DFT results

r²SCAN predicts that Ga$_{3}$Al$_{2}$N$_{2}$Sb$_{3}$ (R3m) has a formation energy per atom of 0.11 eV atom⁻¹.
HSE06 predicts that hcp Pb (P6$_{3}$/mmc) has a DOS near E$_{F}$ (about ±0.2 eV) of 0.475 states/eV per atom and a Fermi-surface average of v$_{F}$ of 13.31 10⁵ m/s.
PET-OMat-S (machine-learned potential) predicts that MgLaPt$_{2}$P$_{2}$ (P$\bar{3}$m1) (at the lattice parameters of MgLaNi$_{2}$P$_{2}$) (remark: without LO-TO splitting) has a highest-frequency Γ mode without LO–TO splitting of 374 cm⁻¹.
rSCAN gives Cd$_{2}$SnO$_{4}$ (C2/m) a calculated smallest direct gap of 1.045 eV.
PBEsol predicts that CuAl$_{2}$AsTe$_{2}$ (I$\bar{4}$m2) has a cell volume per atom of 25.5 Å^3/atom.
MACE-MPA-0 (machine-learned potential) predicts that Mn2Fe2PdPt (P2/m) (remark: not the ground state; without LO-TO splitting) has a highest-frequency Γ mode without LO–TO splitting of 231 cm⁻¹.
BEEF-vdW predicts that ZrTi5Te4 (Cmmm) has a cell volume per atom of 23.3 Å^3/atom.
Stillinger-Weber (force field) gives CdZn2SSe2 (Cm) a bulk modulus B of 70 GPa.
LDA gives WRh$_{2}$ (Immm) a DOS near E$_{F}$ (about ±0.2 eV) of 0.989 states/eV per atom and a Fermi-surface average of v$_{F}$ of 3.954 10⁵ m/s.
r2SCAN+D3(BJ)-ATM gives Nb2W2CN3 (Pm) a cell volume per atom of 10.5 Å^3/atom.
PBEsol gives Sc$_{3}$Ru$_{2}$Zn (P4/mmm) a cell volume per atom of 16.6 Å^3/atom.
PBEsol predicts that ordered Ga$_{0.25}$Al$_{0.5}$In$_{0.25}$As$_{0.5}$P$_{0.25}$Sb$_{0.25}$ (Pm) has a bulk modulus B of 63 GPa.
HSE06 gives Si$_{3}$As$_{4}$ (Fd$\bar{3}$m) a DOS near E$_{F}$ (about ±0.4 eV) of 0.340 states/eV per atom.
PET-OMAD-S (machine-learned potential) predicts that SrCd$_{4}$Se$_{2}$S$_{3}$ (Immm) has a minimum optical phonon frequency ω$_{min}$ at the Γ point (imaginary modes negative) of -30.78 cm⁻¹.
PET-OMat-S (machine-learned potential) predicts that ordered Sn$_{0.25}$Si$_{0.25}$Ge$_{0.5}$ (P3m1) (+4.5% [1$\bar{1}$00] uniaxial strain, lateral dimensions fixed) has an energy relative to the unstrained structure of 15.70 meV atom⁻¹ and an applied uniaxial stress (σ > 0 for tension) of 4.212 GPa.
r2SCAN+D3(BJ)-ATM predicts that BaCdOPo (P6$_{3}$mc) (+2.25% equibiaxial strain in (10$\bar{1}$0)) (remark: doubtful) has a ⟨ε$_{∞}$⟩ of 6.446 and a polarization-averaged long-wavelength refractive index of 2.539.
r²SCAN gives CdGa$_{2}$Te$_{2}$Se$_{2}$ (C2) (remark: without LO-TO splitting) a highest-frequency Γ mode without LO–TO splitting of 236 cm⁻¹.
r²SCAN predicts that rock-salt TiN (Fm-3m) (+1.2% biaxial strain in the (111) plane) has an electrical resistivity at 300 K of 18.3 uOhm cm. Experimentally, unstrained TiN (rock-salt, Fm-3m) has a resistivity of 25 μΩ cm.
PET-OMat-S (machine-learned potential) predicts that ordered Mg$_{0.5}$Zn$_{0.5}$Te (R3m) (+1.5% equibiaxial strain in (0001)) has a cell volume per atom of 32.7 Å^3/atom.
PBEsol gives MoWB (Cmcm) a bulk modulus B of 324 GPa.
PBEsol predicts that LaAu2Zn2B (P4/mmm) (remark: without LO-TO splitting) has a highest-frequency Γ mode without LO–TO splitting of 400 cm⁻¹.
r²SCAN predicts that CaZnSSe (Pmm2) (remark: doubtful) has a reciprocal of the direction-averaged inverse hole effective mass of 1.472 m₀.
r²SCAN predicts that ordered Si$_{0.625}$Ge$_{0.375}$ (Cm) has a formation energy per atom of 0.02 eV atom⁻¹.
HSE06 predicts that TiMoNbIr (F$\bar{4}$3m) has a calculated VBM–CBM gap of 0.00 eV.